Computed values

- the gas-phase dissociative ionization e⁻ + HNEt2 → NHEt + C2H5⁺ + 2 e⁻, parent molecule: diethylamine: B2GP-PLYP-D3(BJ)//ωB97X-D3(BJ) (remark: this method's mean absolute error is over its lab check's limit) minimum energy thermochemically required for the reaction at 0 K 11.45 eV